Calculated properties

In2Au4BiSb (space group Amm2, #38), +1.6% uniaxial strain parallel to [010]; DFT (PBEsol) (remark: doubtful); energy relative to the unstrained cell: 0.815 meV/atom
double perovskite Cs2NaInCl6; r2SCAN meta-GGA; Poisson's ratio (Hill average): 0.255; longitudinal speed of sound in a polycrystal: 3.410 km/s; transverse speed of sound in a polycrystal: 1.957 km/s; elastic Debye temperature: 209.3 K